Crystal, Symmetry, Theory, Result
Ti3C2F, "P-4m2, no. 115", WC, average DOS within approximately ±0.2 eV of the Fermi level 0.847 states/eV per atom
body-centered cubic Ag, -, PBEsol, average DOS within approximately ±0.2 eV of the Fermi level 0.279 states/eV per atom; average Fermi velocity 13.77 10⁵ m/s; c11 108.9 GPa; c12 119.5 GPa; c44 69.09 GPa